Calculations on NiAl in No. 221 (in uniaxial strain normal to (111), lateral lattice held) with r²SCAN (remark: past the first instability in r2SCAN) yield a smallest aluminum–aluminum separation at maximum stress between atoms that were neighbours at zero strain of 3.14 angstrom and a max. Al-Al interatomic distance at max. stress (zero-strain neighbor list) of 3.14 angstrom.
Calculations on the Σ9 symmetric tilt CSL boundary in fcc Al with boundary plane (114) and misorientation axis [1-10] with r²SCAN yield a shortest Al-Al contact of 2.62 angstrom.
Calculations on the Σ3 (110)/(114)[1-10] asymmetric tilt grain boundary in L12 Al3Sc with r²SCAN (remark: a lower structure may exist) yield a shortest Al-Al contact of 2.71 angstrom, a nearest-neighbor Al-Sc distance (shortest) of 2.78 angstrom and a shortest Sc-Sc contact of 2.96 angstrom.
Calculations on IrAl3 in No. 194 with rev-vdW-DF2 yield a shortest Al-Al interatomic distance of 2.662 angstrom and a shortest Al-Ir interatomic distance of 2.475 angstrom.